Simulation summary

When As2La in Cc is calculated with r²SCAN, the electron band mass is 0.59 mₑ.